Computed values

Ta3Ir2PdGaAl2 (Amm2) by MS-PBEl → reflectance R at λ = 589 nm 52.44 %, n(589 nm) 4.000, k at 589 nm 2.940, n(193 nm) 1.641, k at 193 nm 2.554
CaSbO3 (R-3) by HSE06+BSE → reflectance R at λ = 589 nm 20.70 %, n(589 nm) 2.670
Au2InGaS4 (I-42m) by r2SCAN meta-GGA → reflectance R at λ = 589 nm 24.63 %, n(589 nm) 2.839, k at 589 nm 0.573, n(193 nm) 2.205, k at 193 nm 1.763
L12 Pd3Sn, -1.5% biaxial strain in the (111) plane by AK13 → reflectance R at λ = 589 nm 68.33 %, n(589 nm) 2.793, k at 589 nm 4.571, n(193 nm) 1.362, k at 193 nm 1.658
tetragonal ZrAu5Ag2 (I4/mmm), on the lattice of ZrPd5Ag2 by DFT (PBEsol) → reflectance R at λ = 589 nm 53.98 %, n(589 nm) 3.622, k at 589 nm 3.181, n(193 nm) 1.282, k at 193 nm 1.737
β-HgS (F-43m), +1.2% uniaxial strain along [110] by r2SCAN meta-GGA → reflectance R at λ = 589 nm 26.20 %, n(589 nm) 2.924, k at 589 nm 0.672, n(193 nm) 1.805, k at 193 nm 1.427; vs measured: unstrained HgS (F-43m): refractive index 3.37 (at 589 nm, 4-coordinate polymorph)
tetragonal Ti4N3 (I4/mmm), at 2.5 GPa by r2SCAN meta-GGA → reflectance R at λ = 589 nm 56.26 %, n(589 nm) 2.559, k at 589 nm 3.277, n(193 nm) 2.031, k at 193 nm 1.718
orthorhombic CuPdAgIn (Pmm2) by DFT (PBEsol) → reflectance R at λ = 589 nm 61.64 %, k at 589 nm 3.257, n(193 nm) 1.329, k at 193 nm 1.659
hexagonal strontium oxide (SrO) (P63/mmc), +1% biaxial strain in the (11-20) plane by TASK → reflectance R at λ = 589 nm 7.933 %, n(589 nm) 1.784, k at 589 nm 0.000, n(193 nm) 2.171, k at 193 nm 0.209; vs measured: unstrained SrO (rock-salt, Fm-3m): refractive index 1.87 (at 589 nm)
tetragonal Ca2SnGeO6 (I4/m) by G0W0+BSE → reflectance R at λ = 589 nm 11.22 %, n(589 nm) 2.007
monoclinic TiWNiAl5 (P2), -1.5% uniaxial strain along [010] by DFT (PBEsol) → reflectance R at λ = 589 nm 46.88 %, n(589 nm) 3.420, k at 589 nm 2.493, n(193 nm) 1.567, k at 193 nm 2.880
tetragonal antimony (Sb) (P4/mmm) by r2SCAN meta-GGA → reflectance R at λ = 589 nm 93.66 %, k at 589 nm 5.927, n(193 nm) 1.755, k at 193 nm 2.334; vs measured: Sb (R-3m): refractive index 3.027 (at 656 nm)
rock-salt SnTe (Fm-3m), +1% uniaxial strain along [111] by TM → reflectance R at λ = 589 nm 70.90 %, n(589 nm) 3.069, k at 589 nm 5.062, n(193 nm) 1.301, k at 193 nm 2.256; vs measured: unstrained SnTe (Fm-3m): refractive index 6.5 (at 1000 nm, 298 K)
kesterite CdCu2GeSe4 (I-4) by SOGGA → reflectance R at λ = 589 nm 26.71 %, n(589 nm) 2.914, k at 589 nm 0.764, n(193 nm) 1.970, k at 193 nm 2.043
orthorhombic IrGa (Pnma), on the lattice of IrSi by DFT (PBEsol) → reflectance R at λ = 589 nm 48.84 %, n(589 nm) 2.954, k at 589 nm 2.732, n(193 nm) 2.174, k at 193 nm 1.802
orthorhombic Zr2Al3 (Fdd2), -3% biaxial strain in the (001) plane by LAK → reflectance R at λ = 589 nm 50.28 %, n(589 nm) 3.375, k at 589 nm 2.831, n(193 nm) 1.805, k at 193 nm 2.600